Calculated properties

Formula, System, Method, Remark, "E_th (thermochemical, 0 K) [eV]"
the gas-phase dissociative ionization e⁻ + W(SiMe3)F5 → W(SiMe3)F4 + F⁺ + 2 e⁻, -, PBE0-D3(BJ)//ωB97X-D3(BJ), not checked against measurements, 21.64
the gas-phase ion-pair formation e⁻ + HfCp(NMe2) → HfCp⁺ + NMe2⁻ + e⁻, -, B2GP-PLYP-D3(BJ)//ωB97X-D3(BJ), not checked against measurements; a ground state's spin is unsure, 9.44
reaction AlCl2(OSiH3)(g) + e⁻ → AlCl(OSiH3)⁻(g) + Cl(g), -, ωB97M-V//ωB97X-D3(BJ), not checked against measurements, 2.83
gas-phase dissociative electron attachment e⁻ + GaMe2(tBu) → GaMe2⁻ + tBu, -, r²SCAN-D4//ωB97X-D3(BJ), not checked against measurements, 1.54
gas-phase dissociative electron attachment e⁻ + Cu(acac)(C2H4) → Cu(acac)⁻ + C2H4, acac: acetylacetonato, ωB97M-V//ωB97X-D3(BJ), not checked against measurements, 1.20
the gas-phase dissociative electron attachment e⁻ + SbCl2(OMe) → SbCl(OMe)⁻ + Cl, -, r²SCAN-D4//ωB97X-D3(BJ), not checked against measurements, 2.17
H-atom loss on electron ionization of gaseous CH2FCH=CH2 (products: CH2FCCH2⁺ + H + 2 e⁻), parent molecule: 3-fluoropropene, B2GP-PLYP-D3(BJ)//ωB97X-D3(BJ), this method's mean absolute error is over its lab check's limit, 12.64
gas-phase DI channel e⁻ + WF3Cl3 → 2e⁻ + WF2Cl3⁺ + F, -, CCSD(T)//ωB97X-D3(BJ), not checked against measurements; some of this molecule's thresholds have a large triples correction, 12.73
the gas-phase dissociative ionization e⁻ + TiCp(OH) → TiCp + OH⁺ + 2 e⁻, -, CCSD(T)//ωB97X-D3(BJ), not checked against measurements; a ground state's spin is unsure, 18.54
gas-phase dissociative ionization e⁻ + Si(NMe2)3(OH) → Si(NMe2)2(OH)⁺ + NMe2 + 2 e⁻, -, PBE0-D3(BJ)//ωB97X-D3(BJ), not checked against measurements, 9.53
gas-phase ion-pair formation e⁻ + SiF3(hfac) → SiF2(hfac)⁺ + F⁻ + e⁻, hfac: hexafluoroacetylacetonato, PBE0-D3(BJ)//ωB97X-D3(BJ), not checked against measurements, 9.03
the gas-phase dissociative ionization e⁻ + SeH(SMe) → Se(SMe) + H⁺ + 2 e⁻, -, ωB97M-V//ωB97X-D3(BJ), not checked against measurements, 16.21
Mn(CO)3 + Br⁻ channel of DEA to gaseous MnBr(CO)3, -, B2GP-PLYP-D3(BJ)//ωB97X-D3(BJ), not checked against measurements; the double hybrid and the other functionals disagree; spin-contaminated, 1.15
the gas-phase dissociative ionization e⁻ + AlCl(NCO) → AlCl + NCO⁺ + 2 e⁻, -, PBE0-D3(BJ)//ωB97X-D3(BJ), not checked against measurements, 14.97
the gas-phase dissociative ionization e⁻ + CH2FBr → CHFBr + H⁺ + 2 e⁻, -, ωB97M-V//ωB97X-D3(BJ), -, 17.67
polar dissociation of an isolated Rh(OAc)3 molecule to Rh(OAc)2⁺ and OAc⁻ by electron impact, -, r²SCAN-D4//ωB97X-D3(BJ), not checked against measurements; a ground state's spin is unsure, 8.48
B⁺ + Cl⁻ ion-pair channel in gas-phase electron–BCl collisions, -, CCSD(T)//ωB97X-D3(BJ), not checked against measurements, 9.92
gas-phase dissociative ionization e⁻ + EtCOMe → CH3CHC(O)CH3 + H⁺ + 2 e⁻, parent molecule: 2-butanone, PBE0-D3(BJ)//ωB97X-D3(BJ), -, 17.29
gas-phase EI fragmentation pathway ZnH(SH) + e⁻ → Zn(SH) + H⁺ + 2e⁻, -, PBE0-D3(BJ)//ωB97X-D3(BJ), not checked against measurements, 16.82
Cl⁻ + Mo(CO)3⁺ ion-pair channel of gas-phase MoCl(CO)3 under electron impact, -, PBE0-D3(BJ)//ωB97X-D3(BJ), not checked against measurements, 8.16
gas-phase dissociative ionization e⁻ + NiF(acac) → NiF⁺ + acac + 2 e⁻, acac: acetylacetonato, ωB97M-V//ωB97X-D3(BJ), not checked against measurements, 13.41
gas-phase EI fragmentation pathway ZrCl2 + e⁻ → ZrCl + Cl⁺ + 2e⁻, -, B2GP-PLYP-D3(BJ)//ωB97X-D3(BJ), not checked against measurements; a ground state's spin is unsure, 18.33
electron attachment to an isolated Ni(NH2)2 molecule with dissociation into neutral Ni(NH2) and the NH2⁻ anion, -, B2GP-PLYP-D3(BJ)//ωB97X-D3(BJ), not checked against measurements; spin-contaminated; an electronic state is unsure, 3.15
WOCl2 + O⁻ channel of DEA to gaseous WO2Cl2, -, CCSD(T)//ωB97X-D3(BJ), not checked against measurements; some of this molecule's thresholds have a large triples correction; a ground state's spin is unsure, 5.71